Computed values

When gaseous BOCl2 (name: dichlorooxoboron) is calculated with ωB97M-V//ωB97X-D3(BJ) (remark: spin-contaminated), the Cl 3p AO contribution to the ionized MO (vertical ionization) is 97 % and the rms radius of the hole orbital for vertical ionization is 1.9 Å.